DFT results

Crystal  Symmetry  Case  Functional  Remark  Calculated band gap [eV]
CaKPO4  P2_1/c, monoclinic  -  DSH  -  8.84
ZrCaSeO6  P312, trigonal  (11-20) plane strained biaxially by -0.8%  HSE  -  3.96
magnesium iron hexahydride  Fm-3m, cubic  -  GW (G0W0@PBE)  -  2.96
TaBiMgBaO6  F-43m, cubic  -  GGA-PBEsol  -  1.36
Ni2Se3  R-3, rhombohedral  (0001) plane strained biaxially by -0.5%  HSE  -  0.00
Tl5Br4I  C2/m, monoclinic  (001) plane strained biaxially by +1.5%  HSE  -  2.77
Bi2Si3O9  P6_3/m, hexagonal  under 4 GPa pressure  evGW0@PBEsol  -  5.56
MnRb2Br4  I4/mmm, tetragonal  -  HSE  not the ground state  3.61
PdRh  I4_1/amd, tetragonal  +1% strain applied along the [001] axis  TM  -  0.00
MnCd3Te4  R3m, rhombohedral  FM spin arrangement  HSE  -  1.51
strontium zirconium selenide  Pnma, orthorhombic  +1% strain along [001], no Poisson relaxation  HSE  -  0.93
NiFe4Ti5  P4/mmm, tetragonal  -  HSEsol  -  0.00
C2H6Cl5TaTe  Cmc2_1, orthorhombic  -  LDA  -  1.67
PdCoFe2  Cmmm, orthorhombic  +1.5% (001) biaxial strain, out-of-plane dimension fixed  GGA-PBEsol  -  0.00
Zr7Ni6  R-3m  -  HSE  -  0.00
Pb7Si  P-4m2  -  LAK  -  0.00
Ga2Cu2S5  P6_3/mmc, hexagonal  -  LDA  -  0.00
SnGe2SiO8  Cmmm  -  HSE06@PBE  -  3.77
Pd6InTe  P4/mmm, tetragonal  -  optB86b-vdW  -  0.00
Cu3Au-type Ir3Zr  -  under 2 GPa pressure  HISS+SOC  -  0.00
C4H9Cl2F3O3PTeSb  P2_1/c, monoclinic  -  HSE06+D3(BJ)  -  3.70
Mg7CdS5Se3  P3m1, trigonal  -  r²SCAN0  -  4.33
Sn3Mg4GeAs8  P1, triclinic  +1% strain applied along the [001] axis  GGA-PBEsol  -  0.57
C4H12CdI2N4S4  Fdd2, orthorhombic  -  GGA-PBEsol  -  2.34
WTeO6  Cmmm, orthorhombic  +1.6% (100) biaxial strain, out-of-plane dimension fixed  PBE0@PBE  -  3.20
Ca2B2SiO7  P-42_1m, tetragonal  +2% strain applied along the [100] axis  evGW@r²SCAN  -  9.23
Sc2Ba2O5  P2_1/c, monoclinic  -  HSE  -  4.74
InZn2Sb2  I4/mmm, tetragonal  -  vdW-DF3-opt1  -  0.00
NbTa4PtAl2  Pm  on the lattice of NbMo4PtAl2  HSE  -  0.00
Co3Al2B2  Cmmm  -  LDA  -  0.00
Pd4Cd5  C2/m  -  GGA-PBEsol  -  0.00
AlIn4N2Sb3  Imm2, orthorhombic  -  HSE  -  0.00